We ran DFT (r2SCAN) on In5AsSb4 [R3m] and found that its lattice constant a is 4.576 Å, its length of lattice vector c is 56.02 Å, its mass density is 5.571 g/cm³ and its nearest-neighbor distance averaged over all atoms is 2.778 Å. When Pt2Cu3Ga2 [R3m] (+1.5% uniaxial strain along [0001]) is calculated with DFT (r2SCAN), the lattice constant a is 2.772 Å, the length of lattice vector c is 43.94 Å, the mass density is 12.27 g/cm³, the nearest-neighbor distance averaged over all atoms is 2.614 Å, the shortest Ga nearest-neighbour distance is 2.581 Å and the maximum first-shell bond length around gallium is 2.772 Å. We ran DFT (r2SCAN) on Ca₃CuN₂O [P4/mmm] and found that its lattice constant a is 3.492 Å, its length of lattice vector c is 8.530 Å, its mass density is 3.637 g/cm³, its nearest-neighbor distance averaged over all atoms is 2.121 Å, its shortest Ca nearest-neighbour distance is 2.332 Å and its maximum first-shell bond length around calcium is 2.473 Å. When Ti₄O₅ [I4/m] is calculated with DFT (r2SCAN), the lattice constant a is 6.596 Å, the length of lattice vector c is 4.143 Å, the mass density is 5.001 g/cm³, the nearest-neighbor distance averaged over all atoms is 2.034 Å, the shortest O nearest-neighbour distance is 2.002 Å and the maximum first-shell bond length around oxygen is 2.132 Å. In experiments on it, a = 6.632, c = 4.156 Å (tetragonal, phase stable below 720 C, X-ray diffraction).